{"compound": "monoclinic Al1 As2 Ga2 In1 N2", "space_group": "Pm, #6", "system": "biaxial ε_∥ = +4.5%, (001) plane", "method": "PET-OMat-S (machine-learned potential)", "E_strain [meV atom⁻¹]": 38.03, "half-trace of the in-plane stress tensor (compression negative) [GPa]": 7.227}